Within transition-state theory on r2SCAN+rVV10, the reaction O-H* + butanal → O-(butanal·H)* on β-Si3N4(0001) with 6.0 × 10¹⁴ cm⁻² OH and 6.0 × 10¹⁴ cm⁻² NH (1.50 nm² surface unit cell, gas-phase pressure of 10 Pa) (remark: this method missed its lab check on sticking probabilities; an unconfirmed saddle; the slab has a lower form; with estimated vibrations) is found to have an Arrhenius activation energy of the surface reaction starting from the adsorbed state at 250 °C of 0.83 eV, a log10 of the first-order pre-exponential factor for reaction of the adsorbed species in s⁻¹ at 250 °C of 11.1, a decadic logarithm of the rate coefficient in s⁻¹ for reaction out of the adsorbed state at 250 °C of 3.1, a log10(k_rev/s⁻¹) at 250 °C of 4.6 and a log10 of the site-normalized forward reaction rate in s⁻¹ at 250 °C, treating the reaction as irreversible of -2.8.